Calculated properties

Crystal, Space group, Theory, Remark, Highest zone-center phonon frequency [cm⁻¹]
LaSi4C4, "P-6m2, No. 187", PET-OMAD-S (machine-learned potential), without LO-TO splitting, 1029
V2CrMo, P4/mmm, PET-OMat-S (machine-learned potential), without LO-TO splitting, 318